Computed values

rev-vdW-DF2 predicts that CH₂(ad) on a Ru(0001) slab preloaded with 1.9 C5H4Et groups per nm² (surface cell area 1.59 nm²) has a d_min(C–Ru), adsorbate C to surface Ru of 2.06 angstrom, a d_min(H–Ru), adsorbate H to surface Ru of 1.81 angstrom and a maximum C-H bond length within the adsorbate of 1.22 angstrom.